According to r²SCAN, interstitial H in 4H-SiC (P63mc) (net spin 1 μB at charge 0 and 0 μB at charge -1, in a metastable form at charge -1) (remark: one charge is never the lowest (negative U); such values missed their lab check) has a reorganisation energy λ for q = 0, starting at the q = -1 equilibrium geometry of 0.55 eV, a Huang–Rhys factor S for relaxation in charge state 0 from the geometry of charge state -1 of 8.5, an effective phonon energy at charge 0, 0/-1 configuration coordinate of 60 meV, a reorganisation energy λ for q = -1, starting at the q = 0 equilibrium geometry of 0.61 eV, a Huang–Rhys factor S for relaxation in charge state -1 from the geometry of charge state 0 of 8.7 and an effective phonon energy at charge -1, 0/-1 configuration coordinate of 66 meV. At the HSE level, S at the O position in c-indium oxide (net spin 0 μB at charge +6 and 1 μB at charge +5) (remark: it has rearranged away from the named sites; the same atoms are lower as another defect; a lower electronic state was found; one charge is never the lowest (negative U); an unsure charge correction; such values missed their lab check) shows a reorganisation energy λ for q = +6, starting at the q = +5 equilibrium geometry of 3.22 eV. At the HSE level, interstitial Ag in monoclinic HfO2 (P21/c) (net spin 1 μB at charge +2 and 0 μB at charge +1) (remark: such values missed their lab check) shows a reorganisation energy λ for q = +2, starting at the q = +1 equilibrium geometry of 1.40 eV and a reorganisation energy λ for q = +1, starting at the q = +2 equilibrium geometry of 1.49 eV. According to HSE, N at the O position in InGaZnO4 (IGZO) (No. 10) (with its cations ordered, on the O site with 3 In + 1 Zn neighbours at a mean 2.12 Å, net spin 1 μB at charge +4 and 2 μB at charge +3, in a metastable form at charge +3) (remark: it has rearranged away from the named sites; one charge is never the lowest (negative U); an unsure charge correction; such values missed their lab check) has a reorganisation energy λ for q = +4, starting at the q = +3 equilibrium geometry of 1.05 eV, a Huang–Rhys factor S for relaxation in charge state +4 from the geometry of charge state +3 of 46, an effective phonon energy at charge +4, +4/+3 configuration coordinate of 19 meV, an effective phonon energy at charge +3, +4/+3 configuration coordinate of 17 meV and a spectral width of the emission at T = 0 K (h⁺ capture, initial q = +3) of 0.43 eV. According to r²SCAN, Os at the Al position in sapphire (alumina) (net spin 1 μB at charge -2 and 0 μB at charge -3) (remark: one charge is never the lowest (negative U); such values missed their lab check) has a reorganisation energy λ for q = -2, starting at the q = -3 equilibrium geometry of 2.58 eV. According to DD-r2SCAN, the Zn–vacancy pair (Zn_Si–V_Si) in diamond cubic silicon (net spin 0 μB at charge 0 and 1 μB at charge -1) (remark: it has rearranged away from the named sites; such values missed their lab check) has a reorganisation energy λ for q = 0, starting at the q = -1 equilibrium geometry of 0.04 eV, a Huang–Rhys factor S for relaxation in charge state 0 from the geometry of charge state -1 of 1.8, an effective phonon energy at charge 0, 0/-1 configuration coordinate of 22 meV, a reorganisation energy λ for q = -1, starting at the q = 0 equilibrium geometry of 0.04 eV, a Huang–Rhys factor S for relaxation in charge state -1 from the geometry of charge state 0 of 1.7 and an effective phonon energy at charge -1, 0/-1 configuration coordinate of 21 meV. According to r²SCAN, As on Si's site in α-quartz SiO2 (P3221) (net spin 0 μB at charge +1 and 1 μB at charge 0) (remark: one charge is never the lowest (negative U); such values missed their lab check) has a reorganisation energy λ for q = +1, starting at the q = 0 equilibrium geometry of 2.64 eV, a Huang–Rhys factor S for relaxation in charge state +1 from the geometry of charge state 0 of 79, an effective phonon energy at charge +1, +1/0 configuration coordinate of 30 meV, a reorganisation energy λ for q = 0, starting at the q = +1 equilibrium geometry of 2.31 eV, a Huang–Rhys factor S for relaxation in charge state 0 from the geometry of charge state +1 of 61 and an effective phonon energy at charge 0, +1/0 configuration coordinate of 34 meV. According to HSE, Fe at the Ga position in wurtzite gallium nitride (net spin 5 μB at charge 0 and 4 μB at charge -1) (remark: this level is far from its measurements; such values missed their lab check) has a reorganisation energy λ for q = 0, starting at the q = -1 equilibrium geometry of 0.55 eV, a Huang–Rhys factor S for relaxation in charge state 0 from the geometry of charge state -1 of 7.5, an effective phonon energy at charge 0, 0/-1 configuration coordinate of 68 meV, a reorganisation energy λ for q = -1, starting at the q = 0 equilibrium geometry of 0.53 eV, a Huang–Rhys factor S for relaxation in charge state -1 from the geometry of charge state 0 of 7.6 and an effective phonon energy at charge -1, 0/-1 configuration coordinate of 64 meV. At the HISS level, a single vacancy in α-germanium (net spin 1 μB at charge -3 and 0 μB at charge -4) (remark: such values missed their lab check) shows a reorganisation energy λ for q = -3, starting at the q = -4 equilibrium geometry of 0.09 eV, a Huang–Rhys factor S for relaxation in charge state -3 from the geometry of charge state -4 of 7.8, an effective phonon energy at charge -3, -3/-4 configuration coordinate of 11 meV, a reorganisation energy λ for q = -4, starting at the q = -3 equilibrium geometry of 0.12 eV, a Huang–Rhys factor S for relaxation in charge state -4 from the geometry of charge state -3 of 9.6 and an effective phonon energy at charge -4, -3/-4 configuration coordinate of 12 meV. At the DD-r2SCAN level, Ir in an interstitial position in β-silicon nitride (net spin 1 μB at charge +2 and 2 μB at charge +1) (remark: such values missed their lab check) shows a reorganisation energy λ for q = +2, starting at the q = +1 equilibrium geometry of 1.14 eV, a Huang–Rhys factor S for relaxation in charge state +2 from the geometry of charge state +1 of 19, an effective phonon energy at charge +2, +2/+1 configuration coordinate of 53 meV, a reorganisation energy λ for q = +1, starting at the q = +2 equilibrium geometry of 1.17 eV, a Huang–Rhys factor S for relaxation in charge state +1 from the geometry of charge state +2 of 23 and an effective phonon energy at charge +1, +2/+1 configuration coordinate of 45 meV. According to DD-r2SCAN, an O-site vacancy in beta-gallium oxide (No. 12) (on the O site with 3 Ga neighbours at a mean 1.87 Å, net spin 1 μB at charge +1 and 0 μB at charge 0, in a metastable form at charge +1) (remark: one charge is never the lowest (negative U); such values missed their lab check) has a reorganisation energy λ for q = +1, starting at the q = 0 equilibrium geometry of 1.36 eV, a Huang–Rhys factor S for relaxation in charge state +1 from the geometry of charge state 0 of 46, an effective phonon energy at charge +1, +1/0 configuration coordinate of 25 meV, a reorganisation energy λ for q = 0, starting at the q = +1 equilibrium geometry of 1.50 eV, a Huang–Rhys factor S for relaxation in charge state 0 from the geometry of charge state +1 of 42 and an effective phonon energy at charge 0, +1/0 configuration coordinate of 31 meV. According to HISS, a N-site vacancy in sinoite (disilicon dinitride oxide) (net spin 0 μB at charge -1 and 1 μB at charge -2) (remark: such values missed their lab check) has a reorganisation energy λ for q = -1, starting at the q = -2 equilibrium geometry of 1.01 eV, a Huang–Rhys factor S for relaxation in charge state -1 from the geometry of charge state -2 of 16, an effective phonon energy at charge -1, -1/-2 configuration coordinate of 54 meV, a reorganisation energy λ for q = -2, starting at the q = -1 equilibrium geometry of 0.96 eV, a Huang–Rhys factor S for relaxation in charge state -2 from the geometry of charge state -1 of 15 and an effective phonon energy at charge -2, -1/-2 configuration coordinate of 54 meV.